Relaxed structures from a DFT study of the reaction O-SiF3* + H2O → O-SiF2(OH)* + HF (co-reactant's ligand exchange; following O-H* + SiF4 → O-SiF3* + HF; the grafted Si is bonded to one O of the surface) on α-cristobalite SiO2(101) with 4.9 single silanols per nm²

They can include metastable forms, forms that only their symmetry keeps from distorting, and reference structures, such as a clean host or a free molecule. Many lattices were held, and may come from another functional. Learned potentials proposed many of the starting structures, and made any amorphous part.

A slab (3 F, 15 H, 64 O and 33 Si atoms), relaxed in r2SCAN+rVV10 with the first 40 atoms held:
115
Lattice="12.8567 0 0 -2.0524 12.6918 0 0 0 22.5" pbc="T T F"
H 7.08 2.814 6
H 3.353 5.987 6
H -0.375 9.16 6
H 8.755 12.333 6
H 1.73 0.184 6.474
H 10.859 3.357 6.474
H 7.132 6.53 6.474
H 3.405 9.703 6.474
O 5.86 1.102 7.332
O 2.133 4.275 7.332
O 11.262 7.448 7.332
O 7.535 10.621 7.332
Si 6.589 2.542 7.355
Si 2.862 5.715 7.355
Si -0.866 8.888 7.355
Si 8.264 12.061 7.355
Si 2.254 0.295 7.843
O 9.267 0.518 7.774
Si 11.383 3.467 7.843
O 5.539 3.691 7.774
Si 7.656 6.64 7.843
O 1.812 6.864 7.774
Si 3.929 9.813 7.843
O 10.941 10.037 7.774
O 0 2.816 7.898
O 9.129 5.989 7.898
O 5.402 9.162 7.898
O 1.675 12.335 7.898
Si 5.232 0.017 8.345
O 2.383 1.84 8.29
Si 1.505 3.19 8.345
O 11.512 5.013 8.29
Si 10.634 6.363 8.345
O 7.785 8.186 8.29
Si 6.907 9.536 8.345
O 4.058 11.358 8.29
O 7.806 2.577 8.414
O 4.078 5.75 8.414
O 0.351 8.923 8.414
O 9.481 12.096 8.414
Si 9.108 1.72 8.854
O 10.409 2.676 8.865
Si 5.379 4.894 8.853
O 6.682 5.848 8.865
Si 1.65 8.064 8.853
O 2.951 9.022 8.866
Si 10.776 11.238 8.85
O -0.772 12.187 8.868
O 5.235 0.63 9.842
O 1.535 3.829 9.824
O 10.671 7.012 9.819
O 6.934 10.183 9.82
O 10.537 10.668 10.342
O 8.928 1.154 10.356
O 5.195 4.326 10.355
O 1.458 7.485 10.351
O 0.121 2.123 11.233
O 9.225 5.324 11.209
O 5.46 8.523 11.216
Si 4.605 0.414 11.311
Si 0.871 3.56 11.264
Si 9.998 6.747 11.255
Si 6.26 9.933 11.26
O 1.741 11.698 11.327
O -0.171 4.749 11.597
O 8.967 7.943 11.589
O 5.253 11.145 11.602
O 3.605 1.634 11.659
Si 9.412 1.36 11.89
Si 5.686 4.551 11.884
Si 1.933 7.669 11.889
Si 11.036 10.838 11.871
O -0.349 10.19 12.026
O 10.887 0.748 12.126
O 7.155 3.932 12.126
O 3.415 7.08 12.123
O 9.532 2.925 12.276
O 5.808 6.119 12.254
O 2.032 9.236 12.289
O -1.665 12.392 12.287
O 5.778 0.422 12.422
Si 12.438 1.1 12.379
O 2.028 3.603 12.392
Si 8.703 4.305 12.366
O 11.158 6.763 12.383
Si 4.956 7.486 12.363
O 7.421 9.93 12.387
Si 1.172 10.593 12.357
Si -0.391 5.878 12.741
Si 8.731 9.054 12.746
O 8.364 0.579 12.836
Si 3.367 2.784 12.78
O 4.637 3.782 12.845
O 0.891 6.864 12.829
O 10.008 10.048 12.837
Si 5.056 12.253 12.774
O -0.192 1.799 13.834
O 8.925 5.025 13.814
O 5.163 8.19 13.818
O 1.285 11.216 13.85
H 0.705 1.749 14.195
O 3.012 2.144 14.229
H 9.824 4.967 14.171
O -0.75 5.161 14.158
H 6.061 8.156 14.179
O 8.382 8.315 14.153
O 4.815 11.539 14.205
H -0.388 4.28 14.314
H 8.701 7.411 14.269
H 4.937 10.584 14.276
H 3.678 1.645 14.717
Si 1.74 11.314 15.366
F 4.41 0.049 15.638
F 2.77 10.207 15.766
F 0.498 11.181 16.312

A slab (3 F, 15 H, 64 O and 33 Si atoms), relaxed in r2SCAN+rVV10 with the first 40 atoms held:
115
Lattice="12.8567 0 0 -2.0524 12.6918 0 0 0 22.5" pbc="T T F"
H 7.08 2.814 6
H 3.353 5.987 6
H -0.375 9.16 6
H 8.755 12.333 6
H 1.73 0.184 6.474
H 10.859 3.357 6.474
H 7.132 6.53 6.474
H 3.405 9.703 6.474
O 5.86 1.102 7.332
O 2.133 4.275 7.332
O 11.262 7.448 7.332
O 7.535 10.621 7.332
Si 6.589 2.542 7.355
Si 2.862 5.715 7.355
Si -0.866 8.888 7.355
Si 8.264 12.061 7.355
Si 2.254 0.295 7.843
O 9.267 0.518 7.774
Si 11.383 3.467 7.843
O 5.539 3.691 7.774
Si 7.656 6.64 7.843
O 1.812 6.864 7.774
Si 3.929 9.813 7.843
O 10.941 10.037 7.774
O 0 2.816 7.898
O 9.129 5.989 7.898
O 5.402 9.162 7.898
O 1.675 12.335 7.898
Si 5.232 0.017 8.345
O 2.383 1.84 8.29
Si 1.505 3.19 8.345
O 11.512 5.013 8.29
Si 10.634 6.363 8.345
O 7.785 8.186 8.29
Si 6.907 9.536 8.345
O 4.058 11.358 8.29
O 7.806 2.577 8.414
O 4.078 5.75 8.414
O 0.351 8.923 8.414
O 9.481 12.096 8.414
Si 9.109 1.722 8.849
O 10.41 2.678 8.865
Si 5.378 4.892 8.852
O 6.68 5.849 8.864
Si 1.649 8.063 8.854
O 2.952 9.022 8.867
Si 10.777 11.237 8.85
O -0.772 12.188 8.868
O 5.241 0.639 9.835
O 1.543 3.835 9.821
O 10.677 7.018 9.816
O 6.9 10.173 9.832
O 5.199 4.299 10.345
O 1.454 7.482 10.349
O 10.54 10.662 10.341
O 8.942 1.153 10.352
O 0.148 2.124 11.23
O 9.208 5.347 11.194
Si 4.598 0.417 11.296
Si 0.887 3.566 11.265
Si 10.001 6.759 11.25
O 5.466 8.535 11.296
Si 6.272 9.937 11.299
O 1.762 11.692 11.316
O 3.591 1.63 11.639
O -0.165 4.746 11.598
O 8.981 7.96 11.587
O 5.277 11.157 11.679
Si 9.454 1.389 11.872
Si 5.694 4.527 11.872
Si 1.938 7.661 11.886
Si 11.066 10.831 11.862
O -0.322 10.179 12
O 10.915 0.761 12.123
O 7.168 3.91 12.114
O 3.412 7.048 12.104
O 9.573 2.956 12.241
O 5.815 6.096 12.219
Si 8.709 4.316 12.347
O 2.044 9.223 12.292
O -1.639 12.388 12.268
O 5.786 0.459 12.397
Si 12.472 1.096 12.373
O 2.044 3.617 12.395
O 11.157 6.755 12.381
Si 4.948 7.45 12.394
O 7.459 9.952 12.395
Si 1.196 10.594 12.362
Si -0.389 5.876 12.74
O 8.395 0.635 12.834
Si 3.37 2.771 12.774
O 4.653 3.753 12.839
O 0.891 6.863 12.83
Si 8.761 9.065 12.754
O 10.044 10.051 12.844
Si 5.078 12.335 12.76
O -0.15 1.785 13.833
O 8.929 5.023 13.801
O 1.35 11.285 13.827
O 5.099 8.049 13.889
H 9.833 4.975 14.15
H 0.754 1.737 14.178
O 3.014 2.108 14.213
O -0.752 5.159 14.158
H 5.996 8.183 14.224
O 8.426 8.325 14.162
O 4.871 11.697 14.242
H -0.379 4.284 14.32
H 8.701 7.404 14.255
H 3.631 1.477 14.604
H 1.345 10.707 14.597
F 5.144 0.406 15.561
Si 4.053 11.845 15.593
F 3.168 10.58 15.887
F 5.018 12.029 16.81

A slab (3 F, 15 H, 64 O and 33 Si atoms), relaxed in r2SCAN+rVV10 with the first 40 atoms held:
115
Lattice="12.8567 0 0 -2.0524 12.6918 0 0 0 22.5" pbc="T T F"
H 7.08 2.814 6
H 3.353 5.987 6
H -0.375 9.16 6
H 8.755 12.333 6
H 1.73 0.184 6.474
H 10.859 3.357 6.474
H 7.132 6.53 6.474
H 3.405 9.703 6.474
O 5.86 1.102 7.332
O 2.133 4.275 7.332
O 11.262 7.448 7.332
O 7.535 10.621 7.332
Si 6.589 2.542 7.355
Si 2.862 5.715 7.355
Si -0.866 8.888 7.355
Si 8.264 12.061 7.355
Si 2.254 0.295 7.843
O 9.267 0.518 7.774
Si 11.383 3.467 7.843
O 5.539 3.691 7.774
Si 7.656 6.64 7.843
O 1.812 6.864 7.774
Si 3.929 9.813 7.843
O 10.941 10.037 7.774
O 0 2.816 7.898
O 9.129 5.989 7.898
O 5.402 9.162 7.898
O 1.675 12.335 7.898
Si 5.232 0.017 8.345
O 2.383 1.84 8.29
Si 1.505 3.19 8.345
O 11.512 5.013 8.29
Si 10.634 6.363 8.345
O 7.785 8.186 8.29
Si 6.907 9.536 8.345
O 4.058 11.358 8.29
O 7.806 2.577 8.414
O 4.078 5.75 8.414
O 0.351 8.923 8.414
O 9.481 12.096 8.414
Si 1.645 8.063 8.848
Si 10.778 11.239 8.848
Si 9.108 1.72 8.854
O 10.41 2.676 8.865
Si 5.379 4.895 8.855
O 6.682 5.848 8.866
O 2.952 9.016 8.869
O -0.771 12.189 8.867
O 5.245 0.626 9.844
O 1.551 3.831 9.822
O 10.67 7.011 9.819
O 6.945 10.149 9.836
O 1.402 7.475 10.333
O 10.554 10.669 10.34
O 8.928 1.155 10.357
O 5.188 4.346 10.364
O 0.141 2.105 11.204
O 9.239 5.315 11.21
Si 4.636 0.382 11.317
Si 0.89 3.54 11.258
Si 10.012 6.739 11.263
O 5.482 8.507 11.272
Si 6.308 9.905 11.296
O 1.805 11.648 11.325
O -0.16 4.716 11.601
O 8.986 7.929 11.618
O 5.305 11.126 11.626
O 3.613 1.579 11.677
Si 9.43 1.357 11.886
Si 5.682 4.537 11.897
Si 1.919 7.621 11.856
Si 11.072 10.842 11.861
O 3.396 6.989 11.993
O -0.314 10.185 12.004
O 10.907 0.743 12.102
O 7.159 3.929 12.106
O 9.541 2.921 12.279
O 5.775 6.094 12.335
O 2.051 9.177 12.285
Si 1.212 10.55 12.347
O -1.626 12.397 12.277
O 5.812 0.404 12.423
Si 12.457 1.092 12.357
O 2.045 3.565 12.39
Si 8.705 4.299 12.361
O 11.183 6.737 12.378
Si 4.903 7.454 12.351
O 7.463 9.888 12.423
Si -0.381 5.842 12.747
O 8.395 0.574 12.845
Si 3.377 2.74 12.786
O 4.65 3.733 12.848
O 0.909 6.82 12.834
Si 8.798 9.041 12.791
O 10.045 10.072 12.832
Si 5.092 12.241 12.785
O -0.183 1.809 13.808
O 8.892 5.017 13.814
O 5.001 8.236 13.779
O 1.331 11.163 13.846
H 0.706 1.742 14.185
O 3.022 2.112 14.242
H 9.79 5.011 14.176
O -0.733 5.118 14.162
O 8.658 8.334 14.235
O 4.836 11.533 14.217
H -0.432 4.207 14.274
H 8.548 7.376 14.251
H 5.075 10.602 14.304
H 4.747 7.778 14.584
H 3.685 1.601 14.72
Si 1.79 11.23 15.361
F 2.826 10.116 15.736
F 2.393 12.657 15.66
F 0.558 11.062 16.314

A slab (3 F, 15 H, 64 O and 33 Si atoms), relaxed in r2SCAN+rVV10 with the first 40 atoms held:
115
Lattice="12.8567 0 0 -2.0524 12.6918 0 0 0 22.5" pbc="T T F"
H 7.08 2.814 6
H 3.353 5.987 6
H -0.375 9.16 6
H 8.755 12.333 6
H 1.73 0.184 6.474
H 10.859 3.357 6.474
H 7.132 6.53 6.474
H 3.405 9.703 6.474
O 5.86 1.102 7.332
O 2.133 4.275 7.332
O 11.262 7.448 7.332
O 7.535 10.621 7.332
Si 6.589 2.542 7.355
Si 2.862 5.715 7.355
Si -0.866 8.888 7.355
Si 8.264 12.061 7.355
Si 2.254 0.294 7.843
O 9.266 0.518 7.774
Si 11.383 3.467 7.843
O 5.539 3.691 7.774
Si 7.656 6.64 7.843
O 1.812 6.864 7.774
Si 3.929 9.813 7.843
O 10.942 10.037 7.774
O 0 2.816 7.898
O 9.129 5.989 7.898
O 5.402 9.162 7.898
O 1.675 12.335 7.898
Si 5.232 0.017 8.345
O 2.383 1.84 8.29
Si 1.505 3.19 8.345
O 11.512 5.013 8.29
Si 10.634 6.363 8.345
O 7.785 8.186 8.29
Si 6.907 9.536 8.345
O 4.058 11.358 8.29
O 7.806 2.577 8.414
O 4.078 5.75 8.414
O 0.351 8.923 8.414
O 9.48 12.096 8.414
Si 9.109 1.721 8.849
O 10.41 2.678 8.866
Si 5.379 4.892 8.853
O 6.68 5.849 8.865
Si 1.649 8.064 8.854
O 2.952 9.022 8.867
Si 10.777 11.237 8.85
O -0.773 12.189 8.868
O 5.242 0.642 9.834
O 1.54 3.835 9.823
O 10.675 7.018 9.816
O 6.901 10.175 9.831
O 5.202 4.299 10.346
O 1.453 7.483 10.349
O 10.542 10.657 10.338
O 8.943 1.148 10.351
O 0.143 2.133 11.239
O 9.21 5.35 11.202
Si 4.6 0.422 11.295
Si 0.887 3.572 11.27
Si 10.002 6.762 11.253
O 5.476 8.535 11.3
Si 6.277 9.939 11.3
O 1.765 11.697 11.318
O 3.592 1.633 11.639
O -0.158 4.756 11.608
O 8.984 7.965 11.591
O 5.278 11.157 11.68
Si 9.458 1.386 11.869
Si 5.699 4.526 11.872
Si 1.945 7.666 11.882
Si 11.073 10.832 11.857
O -0.315 10.178 11.996
O 10.918 0.754 12.121
O 7.172 3.908 12.115
O 3.417 7.048 12.096
O 9.579 2.953 12.231
O 5.819 6.095 12.22
Si 8.713 4.312 12.349
O 2.056 9.228 12.286
O -1.63 12.39 12.253
O 5.791 0.466 12.393
Si 12.474 1.093 12.374
O 2.046 3.619 12.398
O 11.16 6.763 12.383
Si 4.952 7.448 12.393
O 7.466 9.961 12.394
Si 1.202 10.595 12.361
Si -0.384 5.891 12.745
O 8.399 0.636 12.834
Si 3.372 2.773 12.775
O 4.656 3.754 12.84
O 0.897 6.875 12.832
Si 8.767 9.073 12.756
O 10.052 10.056 12.844
Si 5.08 12.339 12.757
O -0.15 1.762 13.841
O 8.936 5.006 13.808
O 1.355 11.281 13.829
O 5.095 8.045 13.891
H 0.754 1.713 14.185
O 3.019 2.109 14.214
H 9.841 4.961 14.153
O -0.753 5.189 14.168
H 5.99 8.183 14.229
O 8.43 8.341 14.167
O 4.867 11.705 14.241
H 8.725 7.429 14.277
H -0.331 4.347 14.376
H 3.642 1.486 14.608
H 1.357 10.7 14.596
F 5.138 0.428 15.547
Si 4.052 11.87 15.591
F 3.172 10.606 15.902
F 5.018 12.076 16.803

A slab (3 F, 17 H, 65 O and 33 Si atoms), relaxed in r2SCAN+rVV10 with the first 40 atoms held:
118
Lattice="12.8567 0 0 -2.0524 12.6918 0 0 0 25" pbc="T T F"
H 7.08 2.814 6
H 3.353 5.987 6
H -0.375 9.16 6
H 8.755 12.333 6
H 1.73 0.184 6.474
H 10.859 3.357 6.474
H 7.132 6.53 6.474
H 3.405 9.703 6.474
O 5.86 1.102 7.332
O 2.133 4.275 7.332
O 11.262 7.448 7.332
O 7.535 10.621 7.332
Si 6.589 2.542 7.355
Si 2.862 5.715 7.355
Si -0.866 8.888 7.355
Si 8.264 12.061 7.355
Si 2.254 0.294 7.843
O 9.266 0.518 7.774
Si 11.383 3.467 7.843
O 5.539 3.691 7.774
Si 7.656 6.64 7.843
O 1.812 6.864 7.774
Si 3.929 9.813 7.843
O 10.942 10.037 7.774
O 0 2.816 7.898
O 9.129 5.989 7.898
O 5.402 9.162 7.898
O 1.675 12.335 7.898
Si 5.232 0.017 8.345
O 2.383 1.84 8.29
Si 1.505 3.19 8.345
O 11.512 5.013 8.29
Si 10.634 6.363 8.345
O 7.785 8.186 8.29
Si 6.907 9.536 8.345
O 4.058 11.358 8.29
O 7.806 2.577 8.414
O 4.078 5.75 8.414
O 0.351 8.923 8.414
O 9.48 12.096 8.414
Si 1.642 8.066 8.843
Si 9.109 1.721 8.852
O 10.409 2.679 8.863
Si 5.379 4.89 8.854
O 6.677 5.854 8.867
O 2.957 9.008 8.872
Si 10.784 11.239 8.852
O -0.772 12.195 8.865
O 5.258 0.634 9.834
O 1.56 3.849 9.813
O 10.655 7.024 9.819
O 6.898 10.124 9.853
O 8.95 1.143 10.349
O 1.34 7.494 10.322
O 5.209 4.303 10.351
O 10.619 10.665 10.354
O 0.183 2.107 11.19
O 9.226 5.349 11.22
Si 4.666 0.373 11.312
Si 0.918 3.546 11.255
Si 10.029 6.751 11.277
Si 6.306 9.943 11.342
O 1.905 11.608 11.339
O 5.504 8.537 11.45
O -0.144 4.709 11.608
O 3.599 1.539 11.655
O 9.02 7.945 11.689
O 5.323 11.169 11.695
O 3.399 6.931 11.81
Si 1.926 7.598 11.817
Si 9.49 1.374 11.862
Si 5.713 4.479 11.882
Si -1.682 10.857 11.867
O 10.957 0.739 12.072
O 7.196 3.891 12.102
O -0.213 10.219 12.05
O 9.62 2.946 12.212
Si 12.502 1.098 12.349
O 5.804 6.049 12.278
Si 4.862 7.349 12.337
O 2.133 9.13 12.303
O -1.565 12.414 12.271
O 5.857 0.485 12.395
O 2.086 3.582 12.373
Si 8.738 4.29 12.354
O 11.213 6.741 12.378
O 7.525 9.983 12.409
Si 1.329 10.539 12.418
O 8.454 0.636 12.845
Si 3.388 2.704 12.764
O 4.68 3.676 12.831
Si -0.355 5.836 12.751
O 0.947 6.8 12.828
Si 8.844 9.127 12.777
O 10.139 10.079 12.837
Si 5.128 12.34 12.812
O -0.149 1.822 13.794
O 8.946 4.968 13.82
O 4.753 7.781 13.916
O 1.504 11.141 13.912
H 0.736 1.742 14.18
O 3.007 2.054 14.206
H 9.838 4.896 14.189
O -0.722 5.129 14.169
H 4.049 8.402 14.184
O 4.872 11.706 14.249
H -0.383 4.237 14.318
O 8.535 8.514 14.265
H 3.513 1.294 14.514
H 8.838 7.619 14.458
H 2.219 10.786 14.46
H 5.724 8.529 14.866
H 7.14 9.248 15.194
F 3.927 9.823 15.317
O 6.178 9.256 15.4
Si 5.304 10.813 15.55
F 6.793 11.459 15.725
F 4.767 11.275 16.969

A slab (3 F, 17 H, 65 O and 33 Si atoms), relaxed in r2SCAN+rVV10 with the first 40 atoms held:
118
Lattice="12.8567 0 0 -2.0524 12.6918 0 0 0 25" pbc="T T F"
H 7.08 2.814 6
H 3.353 5.987 6
H -0.375 9.16 6
H 8.755 12.333 6
H 1.73 0.184 6.474
H 10.859 3.357 6.474
H 7.132 6.53 6.474
H 3.405 9.703 6.474
O 5.86 1.102 7.332
O 2.133 4.275 7.332
O 11.262 7.448 7.332
O 7.535 10.621 7.332
Si 6.589 2.542 7.355
Si 2.862 5.715 7.355
Si -0.866 8.888 7.355
Si 8.264 12.061 7.355
Si 2.254 0.294 7.843
O 9.266 0.518 7.774
Si 11.383 3.467 7.843
O 5.539 3.691 7.774
Si 7.656 6.64 7.843
O 1.812 6.864 7.774
Si 3.929 9.813 7.843
O 10.942 10.037 7.774
O 0 2.816 7.898
O 9.129 5.989 7.898
O 5.402 9.162 7.898
O 1.675 12.335 7.898
Si 5.232 0.017 8.345
O 2.383 1.84 8.29
Si 1.505 3.19 8.345
O 11.512 5.013 8.29
Si 10.634 6.363 8.345
O 7.785 8.186 8.29
Si 6.907 9.536 8.345
O 4.058 11.358 8.29
O 7.806 2.577 8.414
O 4.078 5.75 8.414
O 0.351 8.923 8.414
O 9.48 12.096 8.414
Si 9.109 1.722 8.849
Si 1.642 8.063 8.846
Si 10.78 11.239 8.85
O 10.409 2.679 8.864
Si 5.378 4.893 8.86
O 6.679 5.851 8.865
O 2.955 9.009 8.871
O -0.772 12.191 8.865
O 5.283 0.624 9.843
O 1.553 3.842 9.817
O 10.659 7.023 9.817
O 6.911 10.128 9.849
O 8.946 1.147 10.348
O 1.357 7.47 10.318
O 10.568 10.668 10.345
O 5.203 4.333 10.367
O 0.162 2.109 11.195
O 9.219 5.341 11.207
Si 4.651 0.354 11.305
Si 0.907 3.545 11.259
Si 10.021 6.745 11.266
Si 6.312 9.918 11.33
O 1.834 11.622 11.277
O 5.535 8.503 11.423
O 3.62 1.551 11.641
O -0.149 4.712 11.614
O 9.005 7.94 11.659
O 5.31 11.134 11.676
Si 1.918 7.609 11.824
Si 9.47 1.379 11.864
Si 5.688 4.507 11.908
O 3.392 6.95 11.868
Si -1.72 10.85 11.851
O -0.259 10.193 11.983
O 10.936 0.747 12.093
O 7.175 3.916 12.121
O 9.584 2.946 12.233
O 5.771 6.064 12.346
O 2.093 9.156 12.254
O -1.591 12.406 12.262
O 5.809 0.384 12.441
Si 12.488 1.096 12.353
O 2.075 3.568 12.377
Si 8.72 4.304 12.357
O 11.193 6.738 12.377
Si 4.852 7.391 12.385
O 7.521 9.977 12.41
Si 1.273 10.549 12.362
O 8.419 0.626 12.826
Si 3.382 2.696 12.764
O 4.663 3.679 12.845
Si -0.367 5.846 12.752
O 0.926 6.816 12.828
Si 8.837 9.105 12.765
O 10.117 10.075 12.84
Si 5.124 12.293 12.792
O -0.151 1.809 13.802
O 8.943 5.004 13.813
O 1.447 11.191 13.836
O 4.655 7.961 13.897
H 0.741 1.739 14.174
O 3.002 2.011 14.19
H 9.843 4.948 14.168
O -0.744 5.14 14.169
O 8.552 8.458 14.243
H -0.386 4.259 14.336
O 5.012 11.62 14.259
H 3.459 1.2 14.442
H 8.722 7.515 14.364
H 5.37 8.439 14.389
H 1.937 10.628 14.464
H 3.472 8.77 14.622
H 7.194 9.214 15.069
F 2.953 9.35 15.184
O 6.278 9.49 15.293
Si 5.887 11.052 15.48
F 7.21 11.891 15.64
F 5.04 11.208 16.788

A slab (3 F, 17 H, 65 O and 33 Si atoms), relaxed in r2SCAN+rVV10 with the first 40 atoms held:
118
Lattice="12.8567 0 0 -2.0524 12.6918 0 0 0 25" pbc="T T F"
H 7.08 2.814 6
H 3.353 5.987 6
H -0.375 9.16 6
H 8.755 12.333 6
H 1.73 0.184 6.474
H 10.859 3.357 6.474
H 7.132 6.53 6.474
H 3.405 9.703 6.474
O 5.86 1.102 7.332
O 2.133 4.275 7.332
O 11.262 7.448 7.332
O 7.535 10.621 7.332
Si 6.589 2.542 7.355
Si 2.862 5.715 7.355
Si -0.866 8.888 7.355
Si 8.264 12.061 7.355
Si 2.254 0.294 7.843
O 9.266 0.518 7.774
Si 11.383 3.467 7.843
O 5.539 3.691 7.774
Si 7.656 6.64 7.843
O 1.812 6.864 7.774
Si 3.929 9.813 7.843
O 10.942 10.037 7.774
O 0 2.816 7.898
O 9.129 5.989 7.898
O 5.402 9.162 7.898
O 1.675 12.335 7.898
Si 5.232 0.017 8.345
O 2.383 1.84 8.29
Si 1.505 3.19 8.345
O 11.512 5.013 8.29
Si 10.634 6.363 8.345
O 7.785 8.186 8.29
Si 6.907 9.536 8.345
O 4.058 11.358 8.29
O 7.806 2.577 8.414
O 4.078 5.75 8.414
O 0.351 8.923 8.414
O 9.48 12.096 8.414
Si 9.104 1.72 8.846
Si 5.382 4.895 8.844
O 10.41 2.671 8.866
O 6.68 5.853 8.864
Si 1.651 8.065 8.858
O 2.954 9.021 8.865
Si 10.776 11.237 8.851
O -0.774 12.19 8.869
O 5.243 0.637 9.837
O 1.556 3.794 9.846
O 10.681 7.019 9.816
O 6.911 10.184 9.826
O 8.877 1.149 10.337
O 5.223 4.294 10.334
O 10.538 10.654 10.337
O 1.465 7.489 10.357
O 9.271 5.314 11.204
Si 4.608 0.396 11.299
O 0.11 2.133 11.277
Si 0.905 3.54 11.299
Si 10.029 6.744 11.259
O 5.476 8.536 11.268
Si 6.28 9.936 11.288
O 1.776 11.674 11.314
O -0.104 4.756 11.627
O 8.988 7.925 11.611
O 3.605 1.614 11.654
O 5.279 11.148 11.671
Si 9.439 1.346 11.841
Si 5.745 4.543 11.845
Si 1.965 7.684 11.89
Si 11.069 10.818 11.856
O 10.889 0.664 11.98
O -0.316 10.177 11.99
O 7.208 3.912 12.102
O 3.436 7.052 12.096
O 9.601 2.905 12.233
O 5.857 6.11 12.187
Si 8.759 4.279 12.347
O 2.076 9.245 12.283
O -1.644 12.375 12.271
O 5.794 0.451 12.404
Si 12.411 1.055 12.357
O 11.194 6.76 12.38
Si 4.974 7.454 12.375
O 7.467 9.939 12.384
Si 1.196 10.594 12.389
O 2.054 3.543 12.451
O 8.399 0.61 12.839
Si 3.437 2.776 12.769
O 4.692 3.785 12.809
Si -0.347 5.895 12.754
O 0.925 6.886 12.844
Si 8.765 9.053 12.755
O 10.05 10.033 12.84
Si 5.078 12.313 12.764
O 12.545 1.71 13.834
O 8.981 4.966 13.81
O 5.143 8.048 13.87
O 1.341 11.188 13.883
H 9.89 4.939 14.145
O -0.723 5.183 14.173
H 6.042 8.181 14.196
O 8.415 8.338 14.174
O 4.865 11.661 14.236
O 3.314 2.129 14.273
H 8.731 7.436 14.305
H 0.621 11.706 14.291
H -0.317 4.328 14.358
H 0.201 1.165 14.465
H 4.149 1.822 14.65
H 2.223 0.983 14.948
O 1.604 0.245 15.157
F 5.139 0.304 15.625
Si 4.12 11.791 15.63
F 3.363 10.489 16.035
H 1.639 0.118 16.111
F 5.152 12.116 16.767

A slab (3 F, 17 H, 65 O and 33 Si atoms), relaxed in r2SCAN+rVV10 with the first 40 atoms held:
118
Lattice="12.8567 0 0 -2.0524 12.6918 0 0 0 25" pbc="T T F"
H 7.08 2.814 6
H 3.353 5.987 6
H -0.375 9.16 6
H 8.755 12.333 6
H 1.73 0.184 6.474
H 10.859 3.357 6.474
H 7.132 6.53 6.474
H 3.405 9.703 6.474
O 5.86 1.102 7.332
O 2.133 4.275 7.332
O 11.262 7.448 7.332
O 7.535 10.621 7.332
Si 6.589 2.542 7.355
Si 2.862 5.715 7.355
Si -0.866 8.888 7.355
Si 8.264 12.061 7.355
Si 2.254 0.294 7.843
O 9.266 0.518 7.774
Si 11.383 3.467 7.843
O 5.539 3.691 7.774
Si 7.656 6.64 7.843
O 1.812 6.864 7.774
Si 3.929 9.813 7.843
O 10.942 10.037 7.774
O 0 2.816 7.898
O 9.129 5.989 7.898
O 5.402 9.162 7.898
O 1.675 12.335 7.898
Si 5.232 0.017 8.345
O 2.383 1.84 8.29
Si 1.505 3.19 8.345
O 11.512 5.013 8.29
Si 10.634 6.363 8.345
O 7.785 8.186 8.29
Si 6.907 9.536 8.345
O 4.058 11.358 8.29
O 7.806 2.577 8.414
O 4.078 5.75 8.414
O 0.351 8.923 8.414
O 9.48 12.096 8.414
Si 10.774 11.237 8.847
Si 9.108 1.721 8.853
O 10.41 2.677 8.865
Si 5.378 4.892 8.854
O 6.68 5.849 8.865
Si 1.649 8.064 8.854
O 2.954 9.019 8.868
O -0.773 12.185 8.87
O 5.257 0.655 9.827
O 1.547 3.832 9.823
O 10.688 7.017 9.816
O 6.908 10.165 9.836
O 5.195 4.307 10.349
O 1.447 7.48 10.348
O 10.507 10.657 10.33
O 8.945 1.158 10.36
O 0.169 2.116 11.241
O 9.241 5.324 11.191
Si 10.017 6.742 11.248
Si 4.632 0.414 11.293
Si 0.909 3.556 11.274
O 5.517 8.521 11.336
Si 6.311 9.93 11.316
O 1.833 11.674 11.299
O 3.604 1.606 11.645
O -0.135 4.743 11.617
O 8.987 7.933 11.59
O 5.312 11.142 11.7
Si 11.094 10.815 11.827
Si 9.467 1.38 11.88
Si 5.7 4.516 11.877
Si 1.952 7.675 11.876
O -0.288 10.173 11.884
O 10.932 0.752 12.113
O 7.18 3.905 12.091
O 3.421 7.044 12.073
O 9.583 2.944 12.266
Si 8.718 4.304 12.345
O 5.816 6.079 12.253
O 2.064 9.23 12.284
Si 1.208 10.602 12.339
O -1.628 12.365 12.255
O 5.824 0.467 12.386
Si 12.489 1.077 12.374
O 2.071 3.607 12.397
O 11.177 6.754 12.38
Si 4.951 7.437 12.41
O 7.522 9.958 12.391
Si -0.366 5.881 12.743
O 8.423 0.617 12.85
Si 3.387 2.746 12.782
O 4.673 3.725 12.844
O 0.901 6.891 12.842
Si 8.806 9.046 12.755
O 10.126 9.993 12.846
Si 5.098 12.325 12.776
O -0.131 1.745 13.839
O 8.916 5.036 13.792
O 1.267 11.288 13.803
O 5.044 8.027 13.913
H 0.774 1.696 14.184
O 3.021 2.084 14.217
H 9.803 4.964 14.175
O -0.724 5.204 14.179
H 8.68 7.364 14.224
O 8.514 8.315 14.176
O 4.863 11.688 14.248
H 5.918 8.185 14.287
H -0.305 4.363 14.398
H -1.084 9.212 14.46
H 0.839 10.717 14.473
H 3.604 1.412 14.592
H 0.188 8.39 14.688
O -0.232 9.228 14.916
F 5.057 0.294 15.557
Si 4.004 11.762 15.585
F 3.194 10.45 15.838
F 4.951 11.98 16.814
